First-principles data

| compound | space group | case | method | remark | result |
|---|---|---|---|---|---|
| MnPdO4 | C2/m | sheet, 2 layers | DFT-HSE06 | not the ground state | valence band maximum below the vacuum level 9.08 eV |
| Au6Ag5Ge | Immm | (001) surface, 18.3 Å film | DFT-HSE06 | - | theoretical E_gap 0.00 eV |
| potassium sodium gold phosphide KNa2Au3P2 | R-3m, No. 166 | K_Au[0] defect, 32-atom cell, chemical potentials of the pure elements | rev-vdW-DF2 | doubtful: it includes the strain energy of another functional's geometry | energy of formation 1.33 eV |
| niobium tungsten silicide Nb2WSi6 | C222, No. 21 | Nb_W[0] defect, simulation box of 36 atoms | DFT-r2SCAN | - | DOS within ~0.4 eV of EF 0.291 states/eV per atom |